MnRh2S4 (Fd-3m, no. 227)
functional: DFT (r2SCAN)
separation of the two highest valence bands in the VBM spin channel: 0.00 eV

Al2CrS4 (P-1)
functional: DFT (r2SCAN)
separation of the two highest valence bands in the VBM spin channel: 1.00 eV

Li2FeCr(PO4)2 (P2_1/m, no. 11)
functional: r2SCAN+U
separation of the two highest valence bands in the VBM spin channel: 1.08 eV

AgMnPaS4 (Imma, no. 74)
functional: DFT (r2SCAN)
separation of the two highest valence bands in the VBM spin channel: 0.00 eV

AgCd3Hf3F20 (P6_3/m, no. 176)
functional: DFT (r2SCAN)
separation of the two highest valence bands in the VBM spin channel: 0.18 eV

EuAl2Te4 (P4/nbm, no. 125)
functional: r2SCAN+rVV10
separation of the two highest valence bands in the VBM spin channel: 0.00 eV
energy spacing ΔE between the α- and β-spin valence-band tops: 1.39 eV

Rb2AmTe3O12 (R-3m, no. 166)
functional: DFT (r2SCAN)
separation of the two highest valence bands in the VBM spin channel: 0.00 eV

Rb4InU3O12 (I4/mmm)
functional: r2SCAN+U
separation of the two highest valence bands in the VBM spin channel: 1.09 eV
energy spacing ΔE between the α- and β-spin valence-band tops: 1.01 eV

ZnNiTcO4 (P1)
functional: r2SCAN+U
separation of the two highest valence bands in the VBM spin channel: 0.12 eV

V2Se9 (C2/c)
functional: r2SCAN+rVV10
separation of the two highest valence bands in the VBM spin channel: 0.00 eV

MnSc3O7 (P2_1, no. 4)
functional: r2SCAN+U
separation of the two highest valence bands in the VBM spin channel: 0.00 eV

NiV3O8 (C2, no. 5)
functional: r2SCAN+U
separation of the two highest valence bands in the VBM spin channel: 1.69 eV